First-principles data

Q: What does rev-vdW-DF2 give for Zn substituting for one Mo atom 2.3 Å beneath the stepped Mo(321) surface?
A: The height of Zn relative to the top atomic plane of the clean surface is -2.37 Å, the Zn off-centering distance is 0.05 Å, the distance from the zinc atom to its nearest molybdenum neighbor is 2.72 Å, the Zn Bader charge is -0.06 e and the maximum relaxation distance of any host atom is 0.21 Å.